Calculated properties

formula  space group  theory  remark  result
BiGaO₃(001) (Pcca) on MgS(100) (Fm3̄m)  -  r2SCAN+rVV10  -  ideal work of separation (W_sep) 0.992 J/m2; shortest nearest-neighbor distance across the interface 1.98 Å; interface dipole potential step ΔV 0.0405 eV
Cu(111) (Fm3̄m) on HgF₂(111) (Fm3̄m)  -  r2SCAN+rVV10  -  shortest nearest-neighbor distance across the interface 2.05 Å; interface dipole potential step ΔV -1.39 eV
CdZnTe₂(001) (P4̄m2) [zincblende (100)] on TmOI(001) (P4/nmm)  -  r2SCAN+rVV10  -  ideal work of separation (W_sep) 0.195 J/m2; shortest nearest-neighbor distance across the interface 3.60 Å; interface dipole potential step ΔV 0.233 eV
CaHCl(001) (P4/nmm)/CuInS₂(110) (I4̄2d)  -  r2SCAN+rVV10 with HSE06 band edges  -  VBO (CaHCl relative to CuInS₂) -1.76 eV; CBO (CaHCl relative to CuInS₂) 1.97 eV
film of Cu(001) on BaF₂(111) (fluorite type)  -  r2SCAN+rVV10  this method failed a lab check: a work of adhesion's change between two substrates  separation work 0.520 J/m2; work of adhesion (limited to the metal's work of cohesion) 0.515 J/m2; Young contact angle θY 138 degrees
CoGe2  Cmce  r²SCAN  -  W_adh with Zn(0001) (DFT, r²SCAN) 1.05 J/m2; ratio of work of adhesion to work of cohesion for the interface with Zn(0001) (DFT-r2SCAN) 1.347
VZn2  I4/mmm  r²SCAN  -  ΔEf -0.12 eV/atom
FeAl₆(100) (Cmcm) on RuTe₂(110) (Pa3̄)  -  r2SCAN+rVV10  -  shortest nearest-neighbor distance across the interface 2.42 Å; interface dipole potential step ΔV -0.801 eV